BaSrNCl (R3m, no. 160) was studied in PBEsol, where its V/N equals 24.5 Å^3/atom.
Within r2SCAN, Pb2SnS2Te (P-3m1, no. 164) (+1.2% axial strain in the [0001] direction) is found to have a V/N of 28.6 Å^3/atom.
NbV2MoB4 (Amm2, no. 38) was studied in PBEsol, where its Debye temperature from elastic constants equals 861.2 K.
Mg2HfZr3In6 (I4mm, no. 107) (P = 3 GPa) was studied in PET-OMAD-S (machine-learned potential) (remark: without LO-TO splitting), where its maximum zone-center phonon frequency (no LO-TO splitting) equals 266 cm-1.